According to r2SCAN+rVV10, the band of the Si-O stretch of OH bonded to Si (mixed with the motion of the slab's own bonds; one mode per cell) at the reacting site after the step O-HfCl3* + H2S → O-HfCl2(SH)* + HCl (earlier: HfCl4 binds at O-H and loses Cl as HCl) on hydroxylated (101) face of α-cristobalite SiO2 with 4.9 OH nm⁻² present as single silanols (supercell cross-section 1.6 nm²) (remark: the product may have lower forms) has a mean bond length ⟨r⟩ of the stretching bonds of 1.615 Å, a Cartesian spring constant between the bonded atoms along the internuclear axis of 28.2 eV/Å² and a contribution of the assigned motion to the band of 70 %.
At the r2SCAN+rVV10 level, the band of the symmetric Si-H stretch of SiH2 bonded to Cl and Ge (one mode per cell) at the reacting site after the step SiH2Cl2(g) → SiH2Cl* + Cl* (at the two atoms of one dimer (bare Si and bare Ge)) on Si(001)-2×1 with adsorbed H on all spectator sites (supercell cross-section 2.4 nm²) (remark: the product may have lower forms) shows a mean bond length ⟨r⟩ of the stretching bonds of 1.484 Å and a Cartesian spring constant between the bonded atoms along the internuclear axis of 16.8 eV/Å².
According to r2SCAN+rVV10, the band of the symmetric N-H stretch of NH2 bonded to Si (one mode per cell) at the reacting site after the step Mo(CO)6 → Mo(CO)5* + CO on β-Si3N4(0001) with surface densities of 6.0 nm⁻² for NH2 and 6.0 nm⁻² for NH (supercell cross-section 1.5 nm²) (remark: the product may have lower forms) has a mean bond length ⟨r⟩ of the stretching bonds of 1.013 Å and a Cartesian spring constant between the bonded atoms along the internuclear axis of 41.5 eV/Å².
At the r2SCAN+rVV10 level, the band of the O-H stretch of hydrogen-bonded OH bonded to two Hf (2 modes per cell) at the reacting site before the step OH* + EtSH → SEt* + H2O on hydroxylated monoclinic HfO2(-111), with 2.3 terminal OH and 2.3 bridging OH per nm² (1.3 nm² cell) shows a mean bond length ⟨r⟩ of the stretching bonds of 0.997 Å, a Cartesian spring constant between the bonded atoms along the internuclear axis of 34.0 eV/Å² and a hydrogen-bonding distance r(H···O) of 1.73 Å.
According to rev-vdW-DF2, the band of the Al-O stretch of OH2 bonded to Al (mixed with the motion of the slab's own bonds; 2 modes per cell) on AlN(0001) with a full mixed monolayer on the first-layer Al atoms (75% OH, 25% H2O) (supercell cross-section 1.0 nm²) (remark: the slab has an unscreened polarization field) has a mean bond length ⟨r⟩ of the stretching bonds of 1.858 Å.
According to GGA-PBEsol, the band of the symmetric B-Cl stretch of Cl bonded to B and Ru (mixed with the motion of the slab's own bonds; skeletal bend at Ru bonded to B, Cl and 9 Ru; one mode per cell) at the reacting site after the step BCl3 → BCl2* + Cl* on bare Ru(0001) (1.0 nm² cell) (remark: the product may have lower forms) has a mean bond length ⟨r⟩ of the stretching bonds of 1.876 Å.
At the r2SCAN+rVV10 level, the band of the C-C stretch of CH3 bonded to C (mixed with the rock of CH3 bonded to C; skeletal bend at S bonded to C and two Cu; one mode per cell) at the reacting site after the step EtSH → SEt* + H* (EtSH dissociates at a bond to H) on bare Cu(111) (0.9 nm² cell) (remark: the product may have lower forms) shows a mean bond length ⟨r⟩ of the stretching bonds of 1.512 Å, a Cartesian spring constant between the bonded atoms along the internuclear axis of 19.3 eV/Å² and a contribution of the assigned motion to the band of 41 %.
At the GGA-PBEsol level, the band of the Al-As stretch of AsH bonded to Al and C (mixed with the motion of the slab's own bonds; one mode per cell) at the reacting site after the step AsH2C(CH3)3(g) → AsHC(CH3)3* + H* (at two bonded surface atoms (bare Al and bare As)) on clean AlAs(110) (supercell cross-section 1.4 nm²) (remark: the product may have lower forms) shows a mean bond length ⟨r⟩ of the stretching bonds of 2.470 Å.
At the GGA-PBEsol level, the band of the Ge-H stretch of GeH bonded to three Ge (4 modes per cell) at the reacting site before the step Ge-H* + Hf(NMe2)4 → Ge-Hf(NMe2)3* + HNMe2 on H/Ge(100)-(2×1) at 1 ML coverage (one H on each dimerized Ge) (supercell cross-section 1.3 nm²) shows a mean bond length ⟨r⟩ of the stretching bonds of 1.549 Å.
At the r2SCAN+rVV10 level, the band of the antisymmetric C-H stretch of CH3 bonded to Si (4 modes per cell) at the reacting site after the step O-H* + SiMe2(NMe2)2 → O-SiMe2(NMe2)* + HNMe2 on hydroxylated alpha-Al2O3 (0001) carrying 15.3 × 10¹⁴ bridging OH/cm² (supercell cross-section 1.4 nm²) (remark: the product may have lower forms) shows a mean bond length ⟨r⟩ of the stretching bonds of 1.094 Å and a Cartesian spring constant between the bonded atoms along the internuclear axis of 30.0 eV/Å².